Within RPBE, the hcp Ru (11-21)[1-100] symmetrical tilt grain boundary containing H (1.19 solute atoms per nm²) (remark: the same calculation in r2SCAN missed its lab check; the solute's site lies off the boundary plane) is found to have an E_seg at the most stable site (reference: most stable site in bulk Ru, negative = bound) of 0.01 eV.